crystal & space group & case & theory & remark & result \\
\hline
HgCu$_2$SiS$_2$Se$_2$ (110) surface & Fmm2, orthorhombic & 8.3 Å film & HSE06 & - & ionisation energy 6.09 eV \\
pucherite (bismuth vanadate) & - & (010) facet, 17.8 Å film & r2SCAN & - & E$_{vac}$ − E$_{CBM}$ 4.85 eV \\
Ga$_4$Au$_2$Sc$_3$ & C2/m, monoclinic & zinc dopant on a gallium site (ZnGa) (next to 1 Au and 2 Ga), 1 in 16 & r2SCAN+rVV10 & - & substitutional energy 0.19 eV \\
CoNi3Cu2 & Pmn21 & (100) surface, 6.2 Å film & HSE03 & - & magnetic moment 0.74 μB per atom \\
CoRuTa$_2$Si$_2$ & R$\bar{3}$m, rhombohedral & - & HSE06 & - & N(E) within ~0.4 eV of E$_F$ 0.563 states/eV per atom \\
Cu2Sb-type manganese aluminum germanide & - & palladium dopant on a manganese site (PdMn), 1 in 8 & SevenNet-l3i5 (machine-learned potential) & - & substitutional energy -0.17 eV \\
RhClI$_2$ & - & two-dimensional crystal & HSE06 & - & ionisation energy 6.62 eV \\
Zn$_2$PdLaSi & Imm2, orthorhombic & - & HISS & - & N(E) within ~0.2 eV of E$_F$ 0.358 states/eV per atom \\
GdH$_2$O$_2$Cl & P2$_1$/m, monoclinic & - & PBEsol+SOC & doubtful & largest local spin magnetic moment μ$_{spin}$ 6.754 μB; maximum absolute local orbital moment 0.014 μB \\
Ga$_3$Tl$_3$Se$_4$Te$_2$ & Cm, monoclinic & - & r2SCAN+D3(BJ) & - & E$_f$ -0.38 eV/atom \\
NiCuO$_2$ (100) surface & C2/m, monoclinic & 12.1 Å film & r2SCAN+SOC & doubtful & magnetic moment 0.60 μB per atom \\
SnGeSi$_4$ & P3m1, trigonal & - & r2SCAN & - & cell parameter a 4.000 angstrom; lattice parameter c 19.73 angstrom \\